First-principles data

* Ru3Cu2Al5 (P2/m): r2SCAN average Cu-site bond length (14 nearest neighbors) 2.755 angstrom